Simulation summary

1. SiH2CH3* → CH3* + SiH2* on Ru(0001): RPBE//rev-vdW-DF2 (remark: not checked against measurements; a bond is so stretched that an adsorbate may be little more than its pieces) reaction energy with each species adsorbed separately 0.70 eV
2. the reaction CH3C(CH)CH* → CH3CCH* + CH* on Si-terminated Mo3Si(110): rev-vdW-DF2 (remark: not checked against measurements) reaction energy with each species adsorbed separately 0.70 eV
3. β-Si3N4(0001) with 6.0 OH/nm² and 6.0 NH/nm², reaction O-H* + HfCl4 → O-HfCl3* + HCl at a full inhibitor layer of bis(dimethylamino)dimethylsilane (bound by SiMe2(NMe2)2 + H* → SiC4H12N* + C2H7N; 2.0 per nm²), less one molecule per cell,, lateral cell area: 1.50 nm²: rev-vdW-DF2//r²SCAN+rVV10 (remark: not checked against measurements; the slab has a lower form) net reaction energy with reactants and products at infinite separation -0.15 eV
4. AlHCl2(a) → AlCl2(a) + H(a) on the Al-terminated (001) face of θ-CuAl2: optB88-vdW//rev-vdW-DF2 (remark: this method puts whole depositions too far uphill) reaction energy with each species adsorbed separately 0.07 eV
5. otherwise H-passivated Ge(110) surface, reaction SiH3* → SiH* + H2(g) (elimination from an adsorbed fragment; the group's H leaves with one of its own H atoms) at two bonded surface atoms (Ge-SiH3 and Ge-H), 1.36 nm² slab cell: RPBE//r²SCAN+rVV10 (remark: not checked against measurements) reaction energy to the separated products 1.54 eV, reaction energy ΔE before by-product desorption, products adsorbed 1.58 eV, E_des of the gaseous product -0.04 eV
6. amorphous SiO2 with 4.1 OH per nm², reaction O-H* + O-WF5* → (O)2WF4* + HF (later ligand exchange; following O-H* + WF6 → O-WF5* + HF; the grafted W is bonded to one O of the surface), 1.45 nm² cell: RPBE//r²SCAN+rVV10 (remark: not checked against measurements; one patch of a glass that a learned potential made) reaction energy to the separated products 0.68 eV, reaction energy to separated products at the most favourable site found 0.90 eV, reaction energy ΔE before by-product desorption, products adsorbed 0.67 eV, E_des of the gaseous product 0.01 eV
7. the reaction SiCl3N(CH3)2* → N(CH3)2* + SiCl3* on Si-terminated C54-TiSi2(111): optB88-vdW//rev-vdW-DF2 (remark: not checked against measurements) reaction energy with each species adsorbed separately -0.42 eV
8. bond scission of adsorbed SiHF that gives SiF* and H* on rhodium (111): RPBE//rev-vdW-DF2 (remark: not checked against measurements) reaction energy with each species adsorbed separately -0.83 eV
9. the reaction CH2C(CH)CH2* → CH2C(C)CH2* + H* on Mo(111): optB88-vdW//rev-vdW-DF2 (remark: not checked against measurements) reaction energy with each species adsorbed separately -0.43 eV
10. elementary step HCN* → CH* + N* on the Al-terminated (110) surface of γ-TiAl: r²SCAN+rVV10//rev-vdW-DF2 (remark: not checked against measurements; the slab's lower magnetic state isn't used) reaction energy with each species adsorbed separately -1.45 eV
11. the reaction Mo((CH3)3CN)2(N(CH3)2)(NH)* → Mo((CH3)3CN)2(HN(CH3)2)N* on Mo/N-terminated β-Mo2N(001): rev-vdW-DF2 (remark: this method puts whole depositions too far uphill; the program warned about an electronic state) reaction energy with each species adsorbed separately 1.33 eV
12. otherwise clean Si0.5Ge0.5(001)(2×1) of an unrelaxed epilayer lattice-locked to silicon, −2.0% biaxial strain, reaction H* + H* → H2(g) (recombinative desorption) at neighbouring atoms of two dimers in one row (Si-H and Si-H), 2.36 nm² slab cell: r²SCAN+rVV10 (remark: not checked against measurements; one random arrangement of the alloy) reaction energy to the separated products 1.77 eV, reaction energy ΔE before by-product desorption, products adsorbed 1.84 eV
13. reaction Ta((CH3)3CN)(N(CH3)2)2(NH3)* → Ta((CH3)3CN)(HN(CH3)2)(N(CH3)2)(NH2)* on N-terminated ε-TaN(10-11): optB88-vdW//rev-vdW-DF2 (remark: this method puts whole depositions too far uphill) reaction energy with each species adsorbed separately -0.28 eV
14. otherwise clean Si(001)-2×1, reaction SiH2CH3* → SiH(CH3)* + H* (decomposition of an adsorbed fragment; the group's H moves to a surface Si atom that is bonded to its site, and its Si atom bonds to a surface Si atom that is bonded to its site) at neighbouring atoms of two dimers in one row (Si-SiH2CH3 and Si-H), 2.36 nm² cell: RPBE//r²SCAN+rVV10 (remark: not checked against measurements; a bare dimer is flat rather than buckled in some state) reaction energy 0.03 eV
15. reaction HCl* + O* → OH* + Cl* on Si-terminated hexagonal MoSi2(10-11): RPBE//rev-vdW-DF2 (remark: not checked against measurements) reaction energy with each species adsorbed separately -0.85 eV
16. CH2C(O)CHCCHC* → CCHCCHCO* + CH2* on Ir(111): r²SCAN+rVV10//rev-vdW-DF2 (remark: not checked against measurements) reaction energy with each species adsorbed separately 0.32 eV